Calculated properties

Formula, Space group, System, Theory, Remark, Result
ordered Sn0.0625Ge0.125Si0.8125, "Cm, monoclinic", "neutral Si-site vacancy (V_Si) (site 6 of 9), calculated in a cell of 32 atoms", TPSSh, "doubtful: the cell, or its vacuum, may be too small for this result", calculated widest band gap in the vicinity of the Fermi level 0.754 eV; calculated E_LUMO − E_HOMO 0.754 eV
YbFeGe, C2/m, -, HSE06 hybrid DFT, -, net magnetization 0.84 μ_B/atom